Computed values

| compound | symmetry | theory | result |
|---|---|---|---|
| Y2Ru3Al | R-3m, rhombohedral | DFT (r2SCAN) | N(EF) 0.60 per eV per atom |
| Tl2MnIn2Cl6 | C2/m, monoclinic | r2SCAN+U+rVV10 shifted to the HSE06 gap | static refractive index n(0) 2.08; clamped-ion dielectric permittivity ε(∞) 4.34; n at 589 nm 2.20; static electronic birefringence 0.110; Δn at 589 nm 0.168; direct optical absorption onset E_onset at 1 μm⁻¹ 3.02 eV |
| NbFeGe | Pnma | DFT (r2SCAN) | ρλ along the worst axis 28.0 ×10⁻¹⁶ Ω m² |
| Rb2BeGeO4 | Fddd | r2SCAN shifted to the HSE06 gap | RI at 589 nm (along a) 1.66; refractive index at 589 nm for light polarized along b 1.61; refractive index along the c axis at 589 nm 1.60 |
| Ni9SbAs2 | P4/mmm | DFT (r2SCAN) | shortest Ni–As distance 2.50 Å; distance between nearest nickel atoms 2.51 Å; shortest Ni–Sb distance 2.56 Å |
| LaPdPt | Imma, orthorhombic | DFT (r2SCAN) | imaginary part of the interband dielectric function at 3 eV 18; imaginary part of the interband dielectric function at 5 eV 8.8 |
| BiIrTe | P21/c | r2SCAN+rVV10 | spectral reflectance R(λ) at 450 nm 52 %; spectral reflectance R(λ) at 550 nm 50 %; spectral reflectance R(λ) at 633 nm 51 %; spectral reflectance R(λ) at 650 nm 51 % |
| La2IrPdP2 | P-6m2, hexagonal | DFT (r2SCAN) | imaginary part of the interband dielectric function at 0.5 eV 47; imaginary part of the interband dielectric function at 0.75 eV 27; imaginary part of the interband dielectric function at 1 eV 24; imaginary part of the interband dielectric function at 1.25 eV 19; imaginary part of the interband dielectric function at 1.5 eV 13; imaginary part of the interband dielectric function at 2 eV 10 |
| Ti2CrIr2AuAl2 | P-4m2, tetragonal | DFT (r2SCAN) | occupation n_5d per Au atom 9.6; normalized first moment of the occupied Au 5d projected density of states about EF -6.06 eV; occupation n_3p per Al atom 2.5; normalized first moment of the occupied Al 3p projected density of states about EF -4.15 eV |
| VS2Br2 | P-1, triclinic | hybrid DFT (HSE06) | calculated VBM–CBM gap 2.50 eV |
| Sc5Au2Si2 | Cmce, orthorhombic | DFT (r2SCAN) | absorption cross section per particle volume (C_abs/V) for a small sphere immersed in water, 400 to 700 nm 20 μm²/μm³; absorption cross section per particle volume (C_abs/V) for a small sphere immersed in water, 700 to 1350 nm 6.6 μm²/μm³ |
| CaIn2Te4 | Cccm, orthorhombic | r2SCAN+rVV10 | occupation n_5s per In atom 1.1; occupied In 5s band centre relative to the VBM -5.67 eV; occupation n_5p per In atom 1.7; occupation n_5s per Te atom 1.8; occupied Te 5s band centre relative to the VBM -10.55 eV; occupation n_5p per Te atom 4.6 |
| Rb2YNpTe4 | P2/m, monoclinic | r2SCAN+rVV10 | occupation n_5s per Te atom 1.7; occupied Te 5s band centre relative to the VBM -10.43 eV; occupation n_5p per Te atom 4.8; occupied Te 5p band centre relative to the VBM -2.08 eV |
| In6SbO12 | R-3 | DFT (r2SCAN) | occupation n_5s per In atom 0.5; normalized first moment of the occupied In 5s projected density of states about EF -4.64 eV; occupation n_5p per In atom 0.7; normalized first moment of the occupied In 5p projected density of states about EF -2.87 eV; occupation n_5s per Sb atom 0.7; normalized first moment of the occupied Sb 5s projected density of states about EF -7.57 eV |
| MgNi2AsO6 | P1, triclinic | r2SCAN+U | Vzz at the Mg nucleus 0.60 ×10²¹ V/m²; ηQ(Mg) 0.28; size of the Mg NMR quadrupolar coupling CQ 2.90 MHz; highest Mg NQR frequency 0.858 MHz; Vzz at the As nucleus 3.91 ×10²¹ V/m²; ηQ(As) 0.25 |
| Zr4NbZn3 | P4/mmm, tetragonal | DFT (r2SCAN) | ρλ along the worst axis 30.8 ×10⁻¹⁶ Ω m² |